{"formula": "reaction Ru(EtCp)2* → Ru(cyclo[C(CHCH3)CHCHCHCH])(EtCp)* + H* on Ru(0001) precovered with 3.8 NH per nm²", "case": "surface cell area 1.59 nm²", "xc": "harmonic transition-state theory on r2SCAN+rVV10//rev-vdW-DF2", "remark": "the same calculation in rev-vdW-DF2 missed its lab check on clean surfaces' barriers; may be too fast, as any rise to the separated fragments isn't counted", "log10 k_fwd (s⁻¹) at 200 °C": 7.5, "log10 k_fwd (s⁻¹) at 300 °C": 8.5, "log10 k_fwd (s⁻¹) at 400 °C": 9.1}
{"formula": "the reaction Rh(C2H4)(acac)* → Rh(acac)* + C2H4* on Rh(111)", "case": "acac: acetylacetonate", "xc": "harmonic transition-state theory on optB88-vdW//rev-vdW-DF2", "remark": "the same calculation in rev-vdW-DF2 missed its lab check on barriers; the saddle has no imaginary mode on a rigid slab", "log10 k_fwd (s⁻¹) at 200 °C": 10.9, "log10 k_fwd (s⁻¹) at 300 °C": 11.4, "log10 k_fwd (s⁻¹) at 400 °C": 11.7, "base-10 logarithm of the per-site reverse rate constant in s⁻¹ at 300 °C and unit coverages": 11.7}
{"formula": "H-transfer step from adsorbed CH3CH2CH2CH3 to the W(110) surface, CH3CH2CH2CH3* → CH3CH2CH2CH2* + H*", "xc": "harmonic transition-state theory on optB88-vdW//rev-vdW-DF2", "remark": "the same calculation in rev-vdW-DF2 missed its lab check on barriers", "log10 k_fwd (s⁻¹) at 200 °C": 5.6, "log10 k_fwd (s⁻¹) at 300 °C": 6.8, "log10 k_fwd (s⁻¹) at 400 °C": 7.6, "base-10 logarithm of the per-site reverse rate constant in s⁻¹ at 300 °C and unit coverages": 1.8, "log₁₀ of the surface reaction probability per collision from the gas phase at 300 °C": -4.3}
{"formula": "AlH2I(ads) → AlHI(ads) + H(ads) on CoAl(110) with mixed Al/Co termination", "xc": "harmonic transition-state theory on RPBE//rev-vdW-DF2", "log10 k_fwd (s⁻¹) at 200 °C": 13.0, "log10 k_fwd (s⁻¹) at 300 °C": 13.0, "log10 k_fwd (s⁻¹) at 400 °C": 13.0, "base-10 logarithm of the per-site reverse rate constant in s⁻¹ at 300 °C and unit coverages": 11.6, "log₁₀ of the surface reaction probability per collision from the gas phase at 300 °C": 0.0}
{"formula": "reaction Mo((CH3)3CNH)((CH3)3CN)(NH)* → Mo((CH3)3CNH2)((CH3)3CN)N* on Mo/N-terminated β-Mo2N(001)", "xc": "harmonic transition-state theory on r2SCAN+rVV10//rev-vdW-DF2", "remark": "the same calculation in rev-vdW-DF2 missed its lab check on barriers", "log10 k_fwd (s⁻¹) at 200 °C": -8.1, "log10 k_fwd (s⁻¹) at 300 °C": -4.4, "log10 k_fwd (s⁻¹) at 400 °C": -1.8, "lg(k_rev/s⁻¹) at 300 °C": 2.4}
{"formula": "Ni(CH2CHCH2)2* + H* → Ni(CH2CHCH2)* + CH3CHCH2* step on the (111) surface of NiSi with mixed Ni/Si termination", "xc": "harmonic transition-state theory on RPBE//rev-vdW-DF2", "remark": "a much lower path may exist", "log10 of the site-normalized forward rate constant in s⁻¹ at unit coverages, 200 °C": -4.3, "log10 of the site-normalized forward rate constant in s⁻¹ at unit coverages, 300 °C": -1.2, "log10 of the site-normalized forward rate constant in s⁻¹ at unit coverages, 400 °C": 0.9, "base-10 logarithm of the per-site reverse rate constant in s⁻¹ at 300 °C and unit coverages": -10.2}
{"formula": "the reaction HCOOH* + Cl* → HCOO* + HCl* on Ni(111)", "xc": "harmonic transition-state theory on rev-vdW-DF2", "remark": "this method missed its lab check on barriers; only an estimate, as no saddle converged", "log10 of the site-normalized forward rate constant in s⁻¹ at unit coverages, 200 °C": 2.2, "log10 of the site-normalized forward rate constant in s⁻¹ at unit coverages, 300 °C": 4.0, "log10 of the site-normalized forward rate constant in s⁻¹ at unit coverages, 400 °C": 5.3, "base-10 logarithm of the per-site reverse rate constant in s⁻¹ at 300 °C and unit coverages": 10.4}
{"formula": "the reaction RuF* + H* → Ru* + HF* on Ru/Si-terminated CsCl-type RuSi(110)", "xc": "harmonic transition-state theory on RPBE//rev-vdW-DF2", "remark": "the saddle is only one stage's, and another may be higher; DFT didn't follow the whole path", "log10 of the site-normalized forward rate constant in s⁻¹ at unit coverages, 200 °C": 5.0, "log10 of the site-normalized forward rate constant in s⁻¹ at unit coverages, 300 °C": 6.7, "log10 of the site-normalized forward rate constant in s⁻¹ at unit coverages, 400 °C": 7.8, "base-10 logarithm of the per-site reverse rate constant in s⁻¹ at 300 °C and unit coverages": 12.8}
{"formula": "H transfer to the surface (SiH4* → SiH3* + H*) on the Si-terminated C54-TiSi2(111) slab with a preadsorbed Si adlayer of 8.8 atoms nm⁻²", "case": "surface cell area 1.36 nm²", "xc": "harmonic transition-state theory on RPBE//rev-vdW-DF2", "remark": "the reactant is unbound in this method, so this means little", "log10 k_fwd (s⁻¹) at 200 °C": 1.7, "log10 k_fwd (s⁻¹) at 300 °C": 3.4, "log10 k_fwd (s⁻¹) at 400 °C": 4.6}
{"formula": "splitting of surface-bound NO into adsorbed nitrogen and oxygen atoms on Co/Si-terminated CoSi2(110)", "xc": "harmonic transition-state theory on r2SCAN+rVV10//rev-vdW-DF2", "remark": "the same calculation in rev-vdW-DF2 missed its lab check on barriers", "log10 k_fwd (s⁻¹) at 200 °C": 10.0, "log10 k_fwd (s⁻¹) at 300 °C": 10.3, "log10 k_fwd (s⁻¹) at 400 °C": 10.6, "base-10 logarithm of the per-site reverse rate constant in s⁻¹ at 300 °C and unit coverages": -17.2}
{"formula": "dissociation of adsorbed CH2NH2 into adsorbed CHNH2 and an adsorbed H atom on Si-terminated PtSi(011) (axes b < a < c)", "xc": "harmonic transition-state theory on r2SCAN+rVV10//rev-vdW-DF2", "remark": "the same calculation in rev-vdW-DF2 missed its lab check on barriers", "log10 k_fwd (s⁻¹) at 200 °C": 2.6, "log10 k_fwd (s⁻¹) at 300 °C": 4.6, "log10 k_fwd (s⁻¹) at 400 °C": 6.0, "base-10 logarithm of the per-site reverse rate constant in s⁻¹ at 300 °C and unit coverages": 3.5}
{"formula": "the reaction Mo(CH3)Cp2Cl* + H* → MoCp2Cl* + CH4* on Mo(110)", "xc": "harmonic transition-state theory on optB88-vdW//rev-vdW-DF2", "remark": "the same calculation in rev-vdW-DF2 missed its lab check on barriers; the barrier may be far too high, as the path may not begin at the reactant's lowest pose", "log10 of the site-normalized forward rate constant in s⁻¹ at unit coverages, 200 °C": -10.9, "log10 of the site-normalized forward rate constant in s⁻¹ at unit coverages, 300 °C": -6.7, "log10 of the site-normalized forward rate constant in s⁻¹ at unit coverages, 400 °C": -3.8, "base-10 logarithm of the per-site reverse rate constant in s⁻¹ at 300 °C and unit coverages": -5.5}
{"formula": "reaction AlCpI* → AlI* + (Cp)* on Al/Sc-terminated Al3Sc(111)", "xc": "harmonic transition-state theory on r2SCAN+rVV10//rev-vdW-DF2", "remark": "the same calculation in rev-vdW-DF2 missed its lab check on barriers", "log10 k_fwd (s⁻¹) at 200 °C": 9.4, "log10 k_fwd (s⁻¹) at 300 °C": 9.8, "log10 k_fwd (s⁻¹) at 400 °C": 10.1, "base-10 logarithm of the per-site reverse rate constant in s⁻¹ at 300 °C and unit coverages": 5.3}
{"formula": "the reaction SiN* → N* + Si* on Al/Ni-terminated NiAl(110)", "xc": "harmonic transition-state theory on r2SCAN+rVV10//rev-vdW-DF2", "remark": "the same calculation in rev-vdW-DF2 missed its lab check on barriers", "log10 k_fwd (s⁻¹) at 200 °C": 2.0, "log10 k_fwd (s⁻¹) at 300 °C": 3.9, "log10 k_fwd (s⁻¹) at 400 °C": 5.3, "base-10 logarithm of the per-site reverse rate constant in s⁻¹ at 300 °C and unit coverages": 6.6}
{"formula": "CH2N(CH2)CHCH(ads) → CH2NCH2(ads) + C2H2(ads) on δ-Ni2Si(100) with Ni termination, axes b < a < c", "xc": "harmonic transition-state theory on r2SCAN+rVV10//rev-vdW-DF2", "remark": "the same calculation in rev-vdW-DF2 missed its lab check on barriers", "log10 k_fwd (s⁻¹) at 200 °C": 4.0, "log10 k_fwd (s⁻¹) at 300 °C": 5.8, "log10 k_fwd (s⁻¹) at 400 °C": 7.0, "base-10 logarithm of the per-site reverse rate constant in s⁻¹ at 300 °C and unit coverages": 3.4}
{"formula": "SiClF3(a) → SiF3(a) + Cl(a) on the Si-terminated (10-12) face of NbSi2", "xc": "harmonic transition-state theory on RPBE//rev-vdW-DF2", "remark": "the reactant is unbound in this method, so this means little", "log10 k_fwd (s⁻¹) at 200 °C": 4.5, "log10 k_fwd (s⁻¹) at 300 °C": 5.8, "log10 k_fwd (s⁻¹) at 400 °C": 6.8}
{"formula": "breakdown of Al(CH3)2Cl2 already adsorbed on Al-terminated θ-CuAl2(001) into co-products Al(CH3)Cl2* and CH3*", "xc": "harmonic transition-state theory on r2SCAN+rVV10//rev-vdW-DF2", "remark": "the same calculation in rev-vdW-DF2 missed its lab check on barriers", "log10 k_fwd (s⁻¹) at 200 °C": 4.3, "log10 k_fwd (s⁻¹) at 300 °C": 5.6, "log10 k_fwd (s⁻¹) at 400 °C": 6.5, "base-10 logarithm of the per-site reverse rate constant in s⁻¹ at 300 °C and unit coverages": 5.2}
{"formula": "reaction Al(CH3CH(CH2)CH3)(N(CH3)2)* → Al(CH3CH(CH2)CH3)* + N(CH3)2* on Al-terminated Al3Ta(110)", "xc": "harmonic transition-state theory on r2SCAN+rVV10//rev-vdW-DF2", "remark": "the same calculation in rev-vdW-DF2 missed its lab check on barriers", "log10 k_fwd (s⁻¹) at 200 °C": 2.1, "log10 k_fwd (s⁻¹) at 300 °C": 4.1, "log10 k_fwd (s⁻¹) at 400 °C": 5.5, "base-10 logarithm of the per-site reverse rate constant in s⁻¹ at 300 °C and unit coverages": 9.0}
{"formula": "the reaction cyclo[C(CH3)CH2CH2CHCH]* → MeCpH* + H* on Pt(111)", "case": "MeCpH: 1-methylcyclopentadiene", "xc": "harmonic transition-state theory on optB88-vdW//rev-vdW-DF2", "remark": "the same calculation in rev-vdW-DF2 missed its lab check on barriers", "log10 k_fwd (s⁻¹) at 200 °C": 5.8, "log10 k_fwd (s⁻¹) at 300 °C": 7.0, "log10 k_fwd (s⁻¹) at 400 °C": 7.9, "base-10 logarithm of the per-site reverse rate constant in s⁻¹ at 300 °C and unit coverages": 4.7}
{"formula": "bromine transfer from adsorbed SiBr3N(CH3)2 to the Si-terminated TiSi(210) surface (b < c < a setting) to form adsorbed SiBr2N(CH3)2", "xc": "harmonic transition-state theory on r2SCAN+rVV10//rev-vdW-DF2", "remark": "the same calculation in rev-vdW-DF2 missed its lab check on barriers; the saddle is mainly another motion than the bond's breaking", "log10 k_fwd (s⁻¹) at 200 °C": 7.7, "log10 k_fwd (s⁻¹) at 300 °C": 8.3, "log10 k_fwd (s⁻¹) at 400 °C": 8.7, "base-10 logarithm of the per-site reverse rate constant in s⁻¹ at 300 °C and unit coverages": -5.9, "log₁₀ of the surface reaction probability per collision from the gas phase at 300 °C": -0.9}
{"formula": "the reaction cyclo[CH2CH2CH2CH2CH2CH2CH2CH2]* → cyclo[CH2CH2CH2CH2CH2CH2CH2CH]* + H* on Si-terminated IrSi(011) (axes b < a < c)", "xc": "harmonic transition-state theory on optB88-vdW//rev-vdW-DF2", "remark": "the same calculation in rev-vdW-DF2 missed its lab check on barriers", "log10 k_fwd (s⁻¹) at 200 °C": 0.8, "log10 k_fwd (s⁻¹) at 300 °C": 2.8, "log10 k_fwd (s⁻¹) at 400 °C": 4.2, "base-10 logarithm of the per-site reverse rate constant in s⁻¹ at 300 °C and unit coverages": 0.9, "log₁₀ of the surface reaction probability per collision from the gas phase at 300 °C": -7.1}
{"formula": "elementary step CHC* → CH* + C* on IrAl(110) with mixed Al/Ir termination", "xc": "harmonic transition-state theory on rev-vdW-DF2", "remark": "this method missed its lab check on barriers", "log10 k_fwd (s⁻¹) at 200 °C": -8.5, "log10 k_fwd (s⁻¹) at 300 °C": -4.7, "log10 k_fwd (s⁻¹) at 400 °C": -2.1, "base-10 logarithm of the per-site reverse rate constant in s⁻¹ at 300 °C and unit coverages": 3.3}
{"formula": "dissociation of adsorbed CHOH into adsorbed CH and OH on the Si-terminated TaSi2(10-12) surface", "xc": "harmonic transition-state theory on r2SCAN+rVV10//rev-vdW-DF2", "remark": "the same calculation in rev-vdW-DF2 missed its lab check on barriers; the surface itself rearranges", "log10 k_fwd (s⁻¹) at 200 °C": 8.2, "log10 k_fwd (s⁻¹) at 300 °C": 9.1, "log10 k_fwd (s⁻¹) at 400 °C": 9.7}
{"formula": "hydrogen transfer from adsorbed CH3CHCHC to the Si-terminated HfSi(210) surface (b < c < a setting) to form adsorbed CH3CCHC", "xc": "harmonic transition-state theory on r2SCAN+rVV10//rev-vdW-DF2", "remark": "the same calculation in rev-vdW-DF2 missed its lab check on barriers", "log10 k_fwd (s⁻¹) at 200 °C": 2.5, "log10 k_fwd (s⁻¹) at 300 °C": 4.4, "log10 k_fwd (s⁻¹) at 400 °C": 5.6, "base-10 logarithm of the per-site reverse rate constant in s⁻¹ at 300 °C and unit coverages": 4.4}